crystal	space group	system	functional	remark	result
W6PtAl	Pm-3	-	BLYP	doubtful	density of states within about 0.2 eV of the Fermi level 0.402 states/eV per atom
Ga4PAsSb2	Cm	[001]–[010] shear strain: +2.25%	LDA	doubtful: the k-mesh, or the interpolation on it, may be too coarse	density of states within about 0.2 eV of the Fermi level 0.034 states/eV per atom
Ta3Cu5	P4/mmm	under biaxial strain of +1.6% in the (001) plane	optB88-vdW	-	density of states within about 0.2 eV of the Fermi level 0.903 states/eV per atom
BaCeMn2O6	P4/mmm	-	MS-PBEl	-	density of states within about 0.2 eV of the Fermi level 0.542 states/eV per atom; spin polarisation near the Fermi level 99.95 %; largest spin moment on one atom 3.403 μB
Co3Pd5	P4/mmm	-	TASK	-	density of states within about 0.2 eV of the Fermi level 0.838 states/eV per atom; spin polarisation near the Fermi level -72.74 %; largest spin moment on one atom 2.245 μB
Cu2CrGeSe4	I-42m	-	r2SCAN	-	density of states within about 0.2 eV of the Fermi level 0.352 states/eV per atom; spin polarisation near the Fermi level 96.10 %; largest spin moment on one atom 3.731 μB
Cu3As	Pm-3n	-	LDA	doubtful	density of states within about 0.2 eV of the Fermi level 0.294 states/eV per atom
SmCo3B	Pm-3m	keeping the SmRh3B lattice	PBEsol+SOC	-	density of states within about 0.2 eV of the Fermi level 2.772 states/eV per atom; largest spin moment on one atom 5.120 μB; largest orbital moment on one atom, in size 2.325 μB